An In atom (bonded to 5 O at 2.06 to 2.19 Å) in low-density amorphous structure of InGaZnO4 at 5.53 grams per cubic centimetre (defect-free, quenched sample 8) was studied in LAK on r2SCAN geometries (remark: such values missed their lab check, which had only other elements; a learned potential made the glass), where its ¹¹⁵In nuclear quadrupole coupling constant (C_Q) equals 201 MHz.